DFT results

crystal & system & functional & remark & initial length of the O–Hf bond to the surface [Å] & ⟨d(O-H)⟩ within the group before the kick [Å] & Σq_Bader of the group before the kick [e] & Bader partial charge on the recoil oxygen atom before it is kicked [e] & average net atomic charge (Bader) per Hf atom bonded to it before the recoil is applied [e] \\
\hline
amorphous HfO2 loaded with 5.0 nm⁻² HBr, starting from the bare surface & recoil ejection of H2O from the surface, kick along the outward normal to the group H2O as a whole, which has 1 O-Hf bond to the surface and whose O lies 3.60 Å below the highest atom, 1.19 nm² cell at 0 K & r2SCAN & a learned potential made the glass & 2.22 & 0.99 & 0.01 & -1.37 & 2.61 \\